Crystal & Theory & Remark & Result \\
\hline
single Mo adatom on free-standing graphene with a divacancy whose reconstruction gives three five-membered and three seven-membered rings & RPBE on r²SCAN+rVV10 geometries & not checked against measurements; the saddle is unconfirmed & barrier to cross the sheet from its landing position 3.34 eV \\
one Pb atom on free-standing graphene with a hexavacancy (one ring removed) & rev-vdW-DF2 on r²SCAN+rVV10 geometries & not checked against measurements; assumes that the spin changes freely; leaving the opening costs more; this method shows no barrier at that structure & barrier to cross the sheet from its landing position -0.01 eV \\
Ru/1T-HfSe$_2$ monolayer with one upper-face Se monovacancy (one Ru atom, no substrate) & r²SCAN+rVV10 & not checked against measurements; may not be converged; a trap on the path costs more to leave; assumes that the spin changes freely & energy barrier for penetration through the sheet from above, measured from the landing site 0.81 eV; crossing barrier from the lower face to the upper face, with the landed adatom as initial state 1.18 eV \\
single Ag atom on free-standing graphene with a six-atom vacancy (one ring removed) whose 6 edge atoms are each terminated by one F & HSE06+rVV10 on r²SCAN+rVV10 geometries & not checked against measurements & barrier to cross the sheet from its landing position 2.44 eV \\
one Fe atom on free-standing 1L 1H-MoS$_2$ with a 21.8°-misoriented 5-7 tilt boundary with S-S bonds & HSE06+rVV10 on r²SCAN+rVV10 geometries & not checked against measurements; a trap on the path costs more to leave; leaving the opening costs more; this method shows no barrier at that structure & barrier to cross the sheet from its landing position -0.04 eV \\
individual Sc atom on substrate-free graphene with an isolated C monovacancy & r²SCAN+rVV10 & not checked against measurements; leaving the opening costs more & barrier to cross the sheet from its landing position 4.31 eV \\
one W atom on free-standing graphene with a 21.8° tilt boundary of pentagons and heptagons & r²SCAN+rVV10 & not checked against measurements; assumes that the spin changes freely & barrier to cross the sheet from its landing position 2.94 eV \\
one Ag atom on free-standing monolayer 1T-SnS2 with one S vacancy in the upper face & RPBE on r²SCAN+rVV10 geometries & not checked against measurements & energy barrier for penetration through the sheet from above, measured from the landing site 1.46 eV; crossing barrier from the lower face to the upper face, with the landed adatom as initial state 1.50 eV \\